Calculations on the ligand-dissociation step Ir(cyclo[CCHCHCHCH])(CH₂CHCHCH₂)* ⟶ Ir(CH₂CHCHCH₂)* + cyclo[CCHCHCHCH]* at the Ir(100) surface with harmonic transition-state theory on rev-vdW-DF2 (remark: this method missed its lab check on barriers; an adsorbate's ring lies on the surface, and has nearly left its metal) yield a log10(k_f/s⁻¹) at 200 °C of 5.3, a log10(k_f/s⁻¹) at 300 °C of 6.5 and a log10(k_f/s⁻¹) at 400 °C of 7.5.

Calculations on HBr* dissociation to Br* + H* on Br-precovered (6.5 nm⁻²) Si-terminated NbSi₂(101̄2) (in-plane cell area 1.53 nm²) with harmonic transition-state theory on RPBE//rev-vdW-DF2 (remark: the surface itself rearranges) yield a log10(k_f/s⁻¹) at 200 °C of 1.2, a log10(k_f/s⁻¹) at 300 °C of 3.1, a log10(k_f/s⁻¹) at 400 °C of 4.5, a log10 k_b (s⁻¹ per site, unit coverages) at 300 °C of 3.4 and a log10 of the unblocked reaction probability per gas-surface encounter at 300 °C (no blocking by the layer) of -11.9.